DFT results

Crystal  Symmetry  Functional  Magnetic moment [μB per atom]
Na2IrF6 (sodium hexafluoroiridate(IV))  P-31m, trigonal  r2SCAN meta-GGA  0.00
MgAu2O6  P-31m  r²SCAN+rVV10  0.00